acac(ads) + CH₃CH₂OH(ads) → Hacac(ads) + CH₃CH₂O(ads) on Ni(111), Hacac: acetylacetone (enol), acac: acetylacetonate; harmonic transition-state theory on optB88-vdW//rev-vdW-DF2 (remark: the same calculation in rev-vdW-DF2 missed its lab check on barriers); log10 of the reverse rate constant in s⁻¹ at 300 °C, per site at unit coverages 11.0